r²SCAN + SOC gives wurtzite cadmium oxide (remark: The undoped crystal's own electrons and holes change the coefficient by 10 μV/K or more up to 10¹⁹ per cm³ at 300 K, up to 10²⁰ at 600 K and up to 10²⁰ at 900 K, and the second set's often at heavier doping and lower temperature too. Those values, of which some even have their sign reversed, hang on the gap, and on giving electrons and holes the same relaxation time. r2SCAN usually makes a gap too narrow. HSE06 gives these bands a gap of 1.10 eV) a thermoelectric power of the undoped crystal at room temperature of -231 μV K⁻¹, a thermoelectric power of the undoped crystal at 600 K of -133 μV K⁻¹ and a thermoelectric power of the undoped crystal at 900 K of -108 μV K⁻¹. r²SCAN + SOC gives the barium aluminum telluride BaAl2Te4 [Cccm, orthorhombic] a thermoelectric power of the undoped crystal at 900 K of -485 μV K⁻¹. HSE06 + SOC gives barium hexaboride (BaB6) [Pm-3m, cubic] a thermoelectric power of the undoped crystal at room temperature of -57 μV K⁻¹, a thermoelectric power of the undoped crystal at 600 K of -43 μV K⁻¹ and a thermoelectric power of the undoped crystal at 900 K of -48 μV K⁻¹. HSE06 + SOC predicts that BeCu2GeTe4 [I-4, tetragonal] has a thermoelectric power of the undoped crystal at room temperature of -148 μV K⁻¹, a thermoelectric power of the undoped crystal at 600 K of -79 μV K⁻¹ and a thermoelectric power of the undoped crystal at 900 K of -30 μV K⁻¹. r²SCAN + SOC predicts that AgSbTe2 [R-3m] (remark: The undoped crystal's own electrons and holes change the coefficient by 10 μV/K or more up to 10²¹ per cm³ at 300 K, up to 10²¹ at 600 K and up to 10²¹ at 900 K, and the second set's often at heavier doping and lower temperature too. Those values hang on the overlap, and on giving electrons and holes the same relaxation time. r2SCAN can close a real gap. HSE06 gives these bands no gap) has a thermoelectric power of the undoped crystal parallel to the a axis at room temperature of 25 μV K⁻¹, a thermoelectric power of the undoped crystal parallel to the a axis at 600 K of 30 μV K⁻¹, a thermoelectric power of the undoped crystal parallel to the a axis at 900 K of 24 μV K⁻¹, an intrinsic Seebeck coefficient along the c axis at room temperature of 13 μV K⁻¹, an intrinsic Seebeck coefficient along the c axis at 600 K of 11 μV K⁻¹ and an intrinsic Seebeck coefficient along the c axis at 900 K of 2 μV K⁻¹. r²SCAN + SOC predicts that AgPdRhO4 [Imma] (remark: The undoped crystal's own electrons and holes change the coefficient by 10 μV/K or more up to 10¹⁸ per cm³ at 300 K, up to 10²⁰ at 600 K and up to 10²¹ at 900 K, and the second set's often at heavier doping and lower temperature too. Those values, of which some even have their sign reversed, hang on the gap, and on giving electrons and holes the same relaxation time. r2SCAN usually makes a gap too narrow. HSE06 gives these bands a gap of 1.21 eV) has a thermoelectric power of the undoped crystal parallel to the a axis at room temperature of -417 μV K⁻¹, a thermoelectric power of the undoped crystal parallel to the a axis at 600 K of -267 μV K⁻¹, a thermoelectric power of the undoped crystal parallel to the a axis at 900 K of -205 μV K⁻¹, an intrinsic b-axis thermopower at room temperature of -170 μV K⁻¹, an intrinsic b-axis thermopower at 600 K of -156 μV K⁻¹ and an intrinsic b-axis thermopower at 900 K of -114 μV K⁻¹. r²SCAN + SOC gives ordered AgGe0.5Si0.5Te2 [Fmm2, orthorhombic] (remark: The undoped crystal's own electrons and holes change the coefficient by 10 μV/K or more up to 10¹⁸ per cm³ at 300 K, up to 10¹⁹ at 600 K and up to 10²⁰ at 900 K, and the second set's often at heavier doping and lower temperature too. Those values, of which some even have their sign reversed, hang on the gap, and on giving electrons and holes the same relaxation time. r2SCAN usually makes a gap too narrow. HSE06 gives these bands a gap of 0.41 eV) a thermoelectric power of the undoped crystal at room temperature of -31 μV K⁻¹, a thermoelectric power of the undoped crystal at 600 K of -22 μV K⁻¹ and a thermoelectric power of the undoped crystal at 900 K of -36 μV K⁻¹. HSE06 + SOC gives the strontium magnesium antimonide SrMg5Sb4 [P-3m1, trigonal] a thermoelectric power of the undoped crystal parallel to the a axis at 600 K of -474 μV K⁻¹ and a thermoelectric power of the undoped crystal parallel to the a axis at 900 K of -349 μV K⁻¹. HSE06 + SOC gives aluminum antimonide (AlSb) [P42/mnm, tetragonal] a thermoelectric power of the undoped crystal parallel to the a axis at 600 K of -337 μV K⁻¹, a thermoelectric power of the undoped crystal parallel to the a axis at 900 K of -237 μV K⁻¹, an intrinsic Seebeck coefficient along the c axis at 600 K of -448 μV K⁻¹ and an intrinsic Seebeck coefficient along the c axis at 900 K of -359 μV K⁻¹. HSE06 + SOC predicts that AuSn2As3 [Cc] has an intrinsic Seebeck coefficient along the direction of highest electrical conductivity at room temperature of 20 μV K⁻¹, an intrinsic Seebeck coefficient along the direction of highest electrical conductivity at 600 K of 3 μV K⁻¹, an intrinsic Seebeck coefficient along the direction of highest electrical conductivity at 900 K of -8 μV K⁻¹, an undoped Seebeck coefficient along the second-best conducting direction at room temperature of -73 μV K⁻¹, an undoped Seebeck coefficient along the second-best conducting direction at 600 K of -93 μV K⁻¹ and an undoped Seebeck coefficient along the second-best conducting direction at 900 K of -95 μV K⁻¹. r²SCAN + SOC predicts that the lithium barium silicide Li2BaSi [Pmmn, orthorhombic] (remark: The undoped crystal's own electrons and holes change the coefficient by 10 μV/K or more up to 10²⁰ per cm³ at 300 K, up to 10²⁰ at 600 K and up to 10²⁰ at 900 K, and the second set's often at heavier doping and lower temperature too. Those values hang on the overlap, and on giving electrons and holes the same relaxation time. r2SCAN can close a real gap. HSE06 gives these bands no gap) has a thermoelectric power of the undoped crystal parallel to the a axis at room temperature of 49 μV K⁻¹, a thermoelectric power of the undoped crystal parallel to the a axis at 600 K of 65 μV K⁻¹, a thermoelectric power of the undoped crystal parallel to the a axis at 900 K of 65 μV K⁻¹, an intrinsic b-axis thermopower at room temperature of 50 μV K⁻¹, an intrinsic b-axis thermopower at 600 K of 61 μV K⁻¹ and an intrinsic b-axis thermopower at 900 K of 57 μV K⁻¹. r²SCAN + SOC gives the calcium zinc phosphide Ca2Zn2P3 [C2/m, monoclinic] (remark: The undoped crystal's own electrons and holes change the coefficient by 10 μV/K or more up to 10¹⁸ per cm³ at 600 K and up to 10¹⁹ at 900 K, and the second set's often at heavier doping and lower temperature too. Those values hang on the gap, and on giving electrons and holes the same relaxation time. r2SCAN usually makes a gap too narrow. HSE06 gives these bands a gap of 0.98 eV) an intrinsic Seebeck coefficient along the direction of highest electrical conductivity at room temperature of 88 μV K⁻¹, an intrinsic Seebeck coefficient along the direction of highest electrical conductivity at 600 K of 35 μV K⁻¹, an intrinsic Seebeck coefficient along the direction of highest electrical conductivity at 900 K of 32 μV K⁻¹, an undoped Seebeck coefficient along the second-best conducting direction at room temperature of 147 μV K⁻¹, an undoped Seebeck coefficient along the second-best conducting direction at 600 K of 78 μV K⁻¹ and an undoped Seebeck coefficient along the second-best conducting direction at 900 K of 51 μV K⁻¹. r²SCAN + SOC gives intermetallic Ti2Pt2InBi [I-42d, tetragonal] (remark: The undoped crystal's own electrons and holes change the coefficient by 10 μV/K or more up to 10¹⁸ per cm³ at 600 K and up to 10¹⁹ at 900 K, and the second set's often at heavier doping and lower temperature too. Those values hang on the gap, and on giving electrons and holes the same relaxation time) a thermoelectric power of the undoped crystal at 600 K of 219 μV K⁻¹ and a thermoelectric power of the undoped crystal at 900 K of 191 μV K⁻¹. HSE06 + SOC predicts that PdBr2 [C2/c] has a thermoelectric power of the undoped crystal at 900 K of -590 μV K⁻¹. HSE06 + SOC predicts that tetragonal CsAuCl3 perovskite [I4/mmm] has a thermoelectric power of the undoped crystal parallel to the a axis at 600 K of -92 μV K⁻¹, a thermoelectric power of the undoped crystal parallel to the a axis at 900 K of -69 μV K⁻¹, an intrinsic Seebeck coefficient along the c axis at 600 K of 958 μV K⁻¹ and an intrinsic Seebeck coefficient along the c axis at 900 K of 694 μV K⁻¹. r²SCAN + SOC gives the cadmium zinc telluride Cd2ZnTe3 [Cc, monoclinic] a thermoelectric power of the undoped crystal at 600 K of -636 μV K⁻¹ and a thermoelectric power of the undoped crystal at 900 K of -412 μV K⁻¹.